First-principles data

the surface reaction Ru(acac)2(CO)2* -> Ru(acac)(CO)2* + acac* on the (0001) surface of Ru precovered with 5.0 CH3 per nm² (1.59 nm² cell, acac: acetylacetonate) was studied in r²SCAN+rVV10//rev-vdW-DF2 (remark: the same calculation in rev-vdW-DF2 missed its lab check on clean surfaces' barriers; the clean surface's value is doubtful), where its energy of the transition state less that on the clean surface, both relative to the gas equals 2.45 eV. Within RPBE//rev-vdW-DF2, the surface reaction Rh(CH2CHCH2)3(ads) + H(ads) → Rh(CH2CHCH2)2(ads) + CH3CHCH2(ads) on Rh(211) bearing 11.2 preadsorbed H per nm² (in-plane cell area 1.78 nm²) (remark: a lower path, on which other bonds change too, may exist; the clean surface's value is doubtful; the barrier may be too low, as DFT didn't follow the whole path; the clean surface's cell may differ in width; it binds differently on the clean surface) is found to have an energy of the transition state less that on the clean surface, both relative to the gas of 1.54 eV. Within r²SCAN+rVV10//rev-vdW-DF2, IrF6* → IrF5* + F* on Ir(211) precovered with 7.3 NH/nm² (in-plane cell area 1.09 nm²) (remark: the same calculation in rev-vdW-DF2 missed its lab check on clean surfaces' barriers; the layer rearranges into a higher form than its reference, and a lower one may exist; the clean surface's value is doubtful) is found to have an energy of the transition state less that on the clean surface, both relative to the gas of 0.47 eV. the reaction Si3H8* → SiH3SiH2* + SiH3* on Si-terminated NbSi2(10-12) precovered with 7.8 CH3O per nm² (1.53 nm² cell) was studied in r²SCAN+rVV10//rev-vdW-DF2 (remark: the same calculation in rev-vdW-DF2 missed its lab check on clean surfaces' barriers; the surface itself rearranges; only an estimate, as no saddle converged; it binds differently on the clean surface; the clean surface's value is doubtful), where its energy of the transition state less that on the clean surface, both relative to the gas equals 4.04 eV.